Computed values

According to PBE+D3(BJ), BiAsSe$_2$Te [R3m, #160] has a mean atomic volume of 27 Å^3/atom. At the MACE-MPA-0 (machine-learned potential) level, S$_\text{Cl}$ in Mg$_2$PCl [R3m, #160] (1 of 7 replaced) shows a substitutional energy of -0.5 eV. According to rev-vdW-DF2, a 2D form of WMoO$_6$ [Pmn2$_1$, #31] (2-layer) has a mean NN distance of 1.788 Å, a thickness between the outermost atoms of 13.61 Å and a mean interlayer d-spacing of 7.225 Å. At the DFT-PBE level, a 2D form of niobium disulphide [P6$_3$/mmc, #194] (1-layer slab) shows a near-Fermi-level density of states (DOS, window half-width ≈ 0.2 eV) of 0.839 states/eV per atom.